## TaNO (I41md), -0.75% biaxial strain in the (001) plane
r2SCAN meta-GGA results
frequency of the lowest Γ-point optical mode (negative values denote imaginary frequencies): 105.1 1/cm
average high-frequency dielectric constant: 6.665
directionally averaged long-wavelength refractive index: 2.582